Simulation summary

formula; system; theory; remark; Arrhenius activation energy of the reaction from the adsorbed state (250 °C) [eV]; log10 of the rate constant of the reaction from the adsorbed state in s⁻¹ (250 °C); log10 of the reaction probability per collision (250 °C)
clean (110) facet of W; "reaction HfCp(NMe2)3 → C11H22HfN3* + H* (by C-H scission; HfCp(NMe2)3 = (cyclopentadienyl)tris(dimethylamido)hafnium) at a full inhibitor layer of thiophene (bound by thiophene → C4H4S*; 2.7 per nm²), surface cell area 1.48 nm², p = 10 Pa"; transition-state theory on rev-vdW-DF2//r2SCAN+rVV10; "not checked against measurements; with estimated vibrations"; 0.94; -0.9; -12.7
a-HfO2 (6.7 OH/nm²); "reaction O-H* + HfCp(NMe2)3 → O-Hf(C5H5)(NMe2)2* + HNMe2 (HfCp(NMe2)3 = (cyclopentadienyl)tris(dimethylamido)hafnium) at a full inhibitor layer of (dimethylamino)trimethylsilane (bound by SiMe3(NMe2) + H* → SiC3H9* + C2H7N; 2.5 per nm²), less one molecule per cell,, surface cell area 1.19 nm², p = 10 Pa"; transition-state theory on optB88-vdW//r2SCAN+rVV10; "not checked against measurements; one patch of a glass that a learned potential made; with estimated vibrations"; 0.63; 4.3; -5.6